Simulation summary

hybrid DFT (HSE06) run on germanium-I, indium–vacancy pair (In_Ge–V_Ge), lowest-energy configuration for each charge state (remark: the spin is unsure) finished: algebraically smallest eigenvalue of Pij, the elastic dipole tensor, in the -1 charge state with EF at the valence-band edge (positive if the crystal expands) = -17.6 eV, intermediate principal value of the force dipole tensor (elastic dipole, positive for dilation of the crystal) in the -1 charge state, EF at the valence band top = -2.0 eV, maximum eigenvalue of the elastic dipole tensor Pij for q = -1 and EF = E_VBM (positive = expansive) = -2.0 eV